Simulation summary

When BeO (P6$_3$/m) (at 1.5 GPa) is calculated with DD-r2SCANH, the calculated band gap is 10.30 eV. In the lab, BeO (wurtzite, P63mc) at ambient pressure shows a band gap of 10.5 eV (approximate value).

We ran rSCAN on YPdGa2 (R-3m) and found that its calculated band gap is 0.00 eV.